DFT results

SnSi9 (space group I-4) | GLLB-SC (remark: doubtful) | mean electron mass: 0.27 m_e
YScGa2O6 (space group P2_1/c), (001) biaxial strain, ε = -1% | DFT (LDA) | mean electron mass: 0.39 m_e
MgGeTi2O6 (space group R3), +3% biaxial strain parallel to (11-20), zero out-of-plane strain | DFT-PBEsol | mean electron mass: 1.82 m_e
KScHf2O6 (space group Amm2), pressurized to 10 GPa | DFT-PBE (remark: doubtful) | mean electron mass: 2.21 m_e